{"formula": "fragmentation of a C6 chain adsorbed on Al-terminated Al3Ta(110) into 2 surface-bound CCC species", "case": "chain-C6: a chain of bare carbon atoms", "xc": "RPBE//rev-vdW-DF2", "forward activation barrier from the adsorbed reactant [eV]": 1.27}